First-principles data

We ran LAK on r2SCAN geometries on an H atom (of a hydroxyl; nearest O at 0.997 and 1.70 Å; its O has Ga at 1.91 Å (which has 4 O), Zn at 2.08 Å (5 O), In at 2.57 Å (6 O)) at interstitial H (charge +1; as a hydroxyl; nearest metals Ga at 2.3 Å, Ga at 2.5 Å, Zn at 2.7 Å, Ga at 3.3 Å and In at 3.3 Å) in amorphous In-Ga-Zn oxide (In:Ga:Zn = 2:1:2) (remark: such values missed their lab check, which had only other elements; a learned potential made the glass; includes a lasting rearrangement of the glass) and found that its ²H quadrupole coupling constant C_Q is 0.203 MHz and its EFG asymmetry parameter η is 0.06.
When an H atom (of a hydroxyl; nearest O at 0.973 and 2.14 Å; its O has Ga at 1.89 Å (which has 4 O), Zn at 2.02 Å (4 O)) at interstitial H (charge +1; as a hydroxyl; nearest metals Ga at 2.4 Å, Zn at 2.5 Å, Ga at 2.7 Å, Ga at 3.4 Å and Zn at 3.5 Å) in reduced-density amorphous InGaZnO4 (ρ = 5.24 g cm⁻³) is calculated with DFT (r2SCAN) (remark: such values missed their lab check, which had only other elements; a learned potential made the glass), the ²H quadrupole coupling constant C_Q is 0.274 MHz and the EFG asymmetry parameter η is 0.07.
When an H atom (of a hydroxyl; nearest O at 0.976 and 1.90 Å; its O has In at 2.14 Å (which has 6 O), In at 2.17 Å (6 O)) at interstitial H (charge -1; as a hydroxyl; nearest metals In at 2.5 Å, In at 2.8 Å, In at 2.8 Å, In at 3.1 Å and In at 3.4 Å) in amorphous indium zinc oxide with an atomic In:Zn ratio of 2:1 is calculated with LAK on r2SCAN geometries (remark: such values missed their lab check, which had only other elements; a learned potential made the glass; metals trap two of the electrons, and in HSE06 such forms are almost never as stable as charge +1; includes a lasting rearrangement of the glass), the ²H quadrupole coupling constant C_Q is 0.262 MHz and the EFG asymmetry parameter η is 0.05.
When an H atom (neighbours Zn at 1.77 Å (which has 4 O), In at 1.81 Å (5 O); nearest O at 2.45 and 2.52 Å) at interstitial H (charge -1; as H on metal; nearest metals Zn at 1.8 Å, In at 1.8 Å, In at 2.8 Å, Ga at 2.9 Å and In at 3.0 Å) in amorphous In-Ga-Zn oxide (In:Ga:Zn = 4:1:1) is calculated with DFT (r2SCAN) (remark: such values missed their lab check, which had only other elements; a learned potential made the glass; usually not the lowest form at this charge), the ²H quadrupole coupling constant C_Q is 0.077 MHz and the EFG asymmetry parameter η is 0.03.
We ran LAK on r2SCAN geometries on an H atom (neighbours Ga at 1.58 Å (which has 3 O); nearest O at 2.57 and 2.67 Å) at an O vacancy holding one H (charge -1; as H on metal; the missing O was bonded to 2 In and 1 Ga; nearest metals In at 1.4 Å, In at 1.8 Å, Ga at 2.3 Å, Zn at 3.4 Å and Zn at 3.4 Å) in In-Ga-Zn oxide (amorphous, 1:3:2 metal atomic ratio) (remark: such values missed their lab check, which had only other elements; a learned potential made the glass; metals trap two of the electrons, and in HSE06 such forms are almost never as stable as charge +1) and found that its ²H quadrupole coupling constant C_Q is 0.074 MHz and its EFG asymmetry parameter η is 0.05.
When an H atom (neighbours Zn at 1.55 Å (which has 2 O), Zn at 2.04 Å (4 O); nearest O at 2.74 and 2.79 Å) at an O vacancy holding two H (charge 0; as two H on metals; the missing O was bonded to 1 In and 2 Zn; nearest metals Zn at 2.2 Å, In at 2.2 Å, Zn at 2.4 Å, In at 2.9 Å and Zn at 3.2 Å) in amorphous In-Ga-Zn oxide (In:Ga:Zn = 2:1:3) is calculated with LAK on r2SCAN geometries (remark: such values missed their lab check, which had only other elements; a learned potential made the glass), the ²H quadrupole coupling constant C_Q is 0.077 MHz and the EFG asymmetry parameter η is 0.18.
We ran LAK on r2SCAN geometries on an H atom (of a hydroxyl; nearest O at 0.970 and 2.52 Å; its O has Ga at 1.92 Å (which has 4 O), Zn at 2.08 Å (4 O), Zn at 2.22 Å (5 O)) at interstitial H (charge +1; as a hydroxyl; nearest metals Ga at 2.4 Å, Zn at 2.5 Å, Zn at 2.6 Å, Ga at 2.8 Å and Zn at 3.1 Å) in amorphous Ga-Zn oxide (Ga:Zn = 1:2) (remark: such values missed their lab check, which had only other elements; a learned potential made the glass) and found that its ²H quadrupole coupling constant C_Q is 0.289 MHz and its EFG asymmetry parameter η is 0.03.
When an H atom (of a hydroxyl; nearest O at 0.997 and 1.60 Å; its O has Zn at 2.01 Å (which has 4 O), In at 2.15 Å (5 O), In at 2.23 Å (7 O)) at interstitial H (charge -1; as a hydroxyl; nearest metals Zn at 2.4 Å, Zn at 2.5 Å, In at 2.5 Å, In at 2.6 Å and In at 2.7 Å) in amorphous In-Zn oxide (In:Zn = 1:1) is calculated with HSE06 on r2SCAN geometries (remark: such values missed their lab check, which had only other elements; a learned potential made the glass; it may ionize in a larger cell; metals trap two of the electrons, and in HSE06 such forms are almost never as stable as charge +1; includes a lasting rearrangement of the glass), the ²H quadrupole coupling constant C_Q is 0.191 MHz and the EFG asymmetry parameter η is 0.04.
When an H atom (neighbours In at 1.85 Å (which has 4 O), In at 2.04 Å (4 O); nearest O at 2.68 and 2.85 Å) at an O vacancy holding one H (charge +1; as H on metal; the missing O was bonded to 2 In and 1 Zn; nearest metals In at 1.9 Å, In at 2.2 Å, Zn at 3.0 Å, Ga at 3.2 Å and In at 3.7 Å) in In-Ga-Zn oxide (amorphous, 3:1:1 metal atomic ratio) is calculated with HSE06 on r2SCAN geometries (remark: such values missed their lab check, which had only other elements; a learned potential made the glass; includes a lasting rearrangement of the glass), the ²H quadrupole coupling constant C_Q is 0.062 MHz and the EFG asymmetry parameter η is 0.08.
When an H atom (neighbours Zn at 1.69 Å (which has 4 O), Zn at 1.82 Å (3 O), In at 2.13 Å (4 O); nearest O at 2.53 and 2.58 Å) at interstitial H (charge -1; as H on metal; nearest metals Zn at 1.7 Å, Zn at 1.8 Å, In at 2.1 Å, Zn at 3.1 Å and Zn at 3.7 Å) in amorphous indium zinc oxide with an atomic In:Zn ratio of 1:2 is calculated with DFT (r2SCAN) (remark: such values missed their lab check, which had only other elements; a learned potential made the glass; usually not the lowest form at this charge), the ²H quadrupole coupling constant C_Q is 0.053 MHz and the EFG asymmetry parameter η is 0.61.
We ran HSE06 on r2SCAN geometries on an H atom (neighbours In at 1.70 Å (which has 4 O), In at 2.03 Å (4 O); nearest O at 2.30 and 2.52 Å) at an O vacancy holding one H (charge -1; as H on metal; the missing O was bonded to 4 In; nearest metals Ga at 1.6 Å, In at 2.2 Å, In at 2.3 Å, In at 2.6 Å and In at 3.7 Å) in amorphous indium gallium oxide with an atomic In:Ga ratio of 3:1 (remark: such values missed their lab check, which had only other elements; a learned potential made the glass; it may ionize in a larger cell; metals trap two of the electrons, and in HSE06 such forms are almost never as stable as charge +1) and found that its ²H quadrupole coupling constant C_Q is 0.085 MHz and its EFG asymmetry parameter η is 0.15.
When an H atom (neighbours In at 2.04 Å (which has 5 O), In at 2.05 Å (5 O); nearest O at 2.49 and 2.53 Å) at an O vacancy holding one H (charge +1; as H on metal; the missing O was bonded to 2 In, 1 Ga and 1 Zn; nearest metals In at 1.8 Å, Zn at 2.2 Å, Ga at 2.2 Å, In at 2.5 Å and Zn at 3.4 Å) in amorphous In-Ga-Zn oxide (In:Ga:Zn = 1:3:6) is calculated with HSE06 on r2SCAN geometries (remark: such values missed their lab check, which had only other elements; a learned potential made the glass; includes a lasting rearrangement of the glass; the sign means little, as η is near 1), the ²H quadrupole coupling constant C_Q is 0.027 MHz and the EFG asymmetry parameter η is 0.89.
When an H atom (neighbours In at 1.78 Å (which has 5 O), In at 1.96 Å (5 O); nearest O at 2.35 and 2.43 Å) at interstitial H (charge -1; as H on metal; nearest metals In at 1.8 Å, In at 2.0 Å, In at 2.8 Å, In at 3.0 Å and In at 3.4 Å) in In-Ga-Zn oxide (amorphous, 3:1:2 metal atomic ratio) is calculated with LAK on r2SCAN geometries (remark: such values missed their lab check, which had only other elements; a learned potential made the glass; usually not the lowest form at this charge; includes a lasting rearrangement of the glass), the ²H quadrupole coupling constant C_Q is 0.075 MHz and the EFG asymmetry parameter η is 0.17.
When an H atom (neighbours Ga at 1.60 Å (which has 3 O), In at 1.92 Å (5 O); nearest O at 2.37 and 2.51 Å) at interstitial H (charge -1; as H on metal; nearest metals Ga at 1.6 Å, In at 1.9 Å, Ga at 2.7 Å, In at 2.9 Å and Ga at 3.0 Å) in amorphous indium gallium oxide with an atomic In:Ga ratio of 1:1 is calculated with LAK on r2SCAN geometries (remark: such values missed their lab check, which had only other elements; a learned potential made the glass; usually not the lowest form at this charge), the ²H quadrupole coupling constant C_Q is 0.105 MHz and the EFG asymmetry parameter η is 0.04.
When an H atom (neighbours In at 1.87 Å (which has 5 O), In at 1.91 Å (5 O); nearest O at 2.65 and 2.77 Å) at interstitial H (charge -1; as H on metal; nearest metals In at 1.9 Å, In at 1.9 Å, Zn at 3.5 Å, Zn at 3.5 Å and In at 3.6 Å) in In-Ga-Zn oxide (amorphous, 4:2:3 metal atomic ratio) is calculated with LAK on r2SCAN geometries (remark: such values missed their lab check, which had only other elements; a learned potential made the glass; usually not the lowest form at this charge; includes a lasting rearrangement of the glass), the ²H quadrupole coupling constant C_Q is 0.071 MHz and the EFG asymmetry parameter η is 0.12.
When an H atom (of a hydroxyl; nearest O at 1.008 and 1.61 Å; its O has In at 2.08 Å (which has 5 O), In at 2.12 Å (5 O)) at interstitial H (charge -1; as a hydroxyl; nearest metals In at 2.6 Å, In at 2.6 Å, In at 2.8 Å, In at 2.9 Å and In at 3.0 Å) in amorphous In-Ga-Zn oxide (In:Ga:Zn = 10:1:1) is calculated with DFT (r2SCAN) (remark: such values missed their lab check, which had only other elements; a learned potential made the glass; it may ionize in a larger cell; metals trap two of the electrons, and in HSE06 such forms are almost never as stable as charge +1; includes a lasting rearrangement of the glass), the ²H quadrupole coupling constant C_Q is 0.172 MHz and the EFG asymmetry parameter η is 0.09.
We ran LAK on r2SCAN geometries on an H atom (neighbours Ga at 1.71 Å (which has 3 O), In at 1.95 Å (5 O); nearest O at 2.60 and 2.72 Å) at an O vacancy holding one H (charge -1; as H on metal; the missing O was bonded to 1 In and 2 Ga; nearest metals Ga at 1.9 Å, In at 2.0 Å, Ga at 2.7 Å, Zn at 3.1 Å and Zn at 3.3 Å) in In-Ga-Zn oxide (amorphous, 2:1:1 metal atomic ratio) (remark: such values missed their lab check, which had only other elements; a learned potential made the glass; it may ionize in a larger cell; metals trap two of the electrons, and in HSE06 such forms are almost never as stable as charge +1) and found that its ²H quadrupole coupling constant C_Q is 0.072 MHz and its EFG asymmetry parameter η is 0.16.
When an H atom (of a hydroxyl; nearest O at 0.969 and 2.31 Å; its O has Zn at 1.98 Å (which has 4 O), Zn at 2.05 Å (4 O), Zn at 2.21 Å (4 O)) at interstitial H (charge +1; as a hydroxyl; nearest metals Zn at 2.4 Å, Zn at 2.4 Å, Zn at 2.5 Å, Zn at 2.9 Å and Zn at 2.9 Å) in amorphous In-Zn oxide (In:Zn = 1:3) is calculated with DFT (r2SCAN) (remark: such values missed their lab check, which had only other elements; a learned potential made the glass), the ²H quadrupole coupling constant C_Q is 0.292 MHz and the EFG asymmetry parameter η is 0.06.
We ran HSE06 on r2SCAN geometries on an H atom (neighbours Zn at 1.76 Å (which has 5 O), In at 1.83 Å (5 O); nearest O at 2.23 and 2.40 Å) at interstitial H (charge -1; as H on metal; nearest metals Zn at 1.8 Å, In at 1.8 Å, Ga at 2.5 Å, Ga at 3.1 Å and In at 3.2 Å) in In-Ga-Zn oxide (amorphous, 2:2:1 metal atomic ratio) (remark: such values missed their lab check, which had only other elements; a learned potential made the glass; usually not the lowest form at this charge) and found that its ²H quadrupole coupling constant C_Q is 0.053 MHz and its EFG asymmetry parameter η is 0.61.
We ran DFT (r2SCAN) on an H atom (neighbours Ga at 1.62 Å (which has 4 O), Ga at 1.96 Å (4 O); nearest O at 2.41 and 2.41 Å) at interstitial H (charge -1; as H on metal; nearest metals Ga at 1.6 Å, Ga at 2.0 Å, Ga at 2.7 Å, Ga at 2.8 Å and Ga at 3.2 Å) in a-Ga2O3 (remark: such values missed their lab check, which had only other elements; a learned potential made the glass; usually not the lowest form at this charge) and found that its ²H quadrupole coupling constant C_Q is 0.051 MHz and its EFG asymmetry parameter η is 0.57.
When an H atom (of a hydroxyl; nearest O at 0.972 and 2.40 Å; its O has Ga at 1.85 Å (which has 4 O), Zn at 2.18 Å (5 O)) at interstitial H (charge +1; as a hydroxyl; nearest metals Ga at 2.4 Å, Zn at 2.5 Å, Ga at 3.1 Å, In at 3.2 Å and Zn at 3.7 Å) in In-Ga-Zn oxide (amorphous, 3:2:1 metal atomic ratio) is calculated with DFT (r2SCAN) (remark: such values missed their lab check, which had only other elements; a learned potential made the glass), the ²H quadrupole coupling constant C_Q is 0.283 MHz and the EFG asymmetry parameter η is 0.06.
When an H atom (of a hydroxyl; nearest O at 0.978 and 1.64 Å; its O has Zn at 2.09 Å (which has 5 O), In at 2.13 Å (6 O)) at interstitial H (charge -1; as a hydroxyl; nearest metals In at 2.5 Å, In at 2.6 Å, Zn at 2.6 Å, Zn at 2.7 Å and In at 2.9 Å) in amorphous In-Ga-Zn oxide (In:Ga:Zn = 5:1:6) is calculated with LAK on r2SCAN geometries (remark: such values missed their lab check, which had only other elements; a learned potential made the glass; it may ionize in a larger cell; metals trap two of the electrons, and in HSE06 such forms are almost never as stable as charge +1; includes a lasting rearrangement of the glass), the ²H quadrupole coupling constant C_Q is 0.238 MHz and the EFG asymmetry parameter η is 0.10.
When an H atom (of a hydroxyl; nearest O at 0.977 and 2.07 Å; its O has Zn at 2.16 Å (which has 5 O), In at 2.20 Å (6 O), In at 2.26 Å (6 O)) at interstitial H (charge +1; as a hydroxyl; nearest metals Zn at 2.5 Å, Zn at 2.5 Å, In at 2.6 Å, Zn at 2.7 Å and In at 2.7 Å) in In-Ga-Zn oxide (amorphous, 1:1:4 metal atomic ratio) is calculated with DFT (r2SCAN) (remark: such values missed their lab check, which had only other elements; a learned potential made the glass; includes a lasting rearrangement of the glass), the ²H quadrupole coupling constant C_Q is 0.262 MHz and the EFG asymmetry parameter η is 0.02.